Computed values

Crystal, System, Theory, Remark, "Vertical defect level above the valence band edge of amorphous HfO₂, charge state -1 to -2 [eV]", Franck-Condon relaxation energy in charge state -2 after the vertical transition from -1 [eV], Mass-weighted displacement ΔQ between charge states -1 and -2 [amu^½ Å]
O interstitial near the amorphous HfO₂/amorphous SiO₂ interface, "d = 1.3 Å into a-HfO₂ (interface 1), coordination 3 Hf for charge +1 and 1 Hf + 1 Si for charge -2", hybrid DFT (HSE06), one site in one model; a metastable level; includes a wider rearrangement of the stack; not converged with the cell's size; its depth differs with its charge; this method missed its lab check; includes rebonding, 2.90, 1.87, 11.8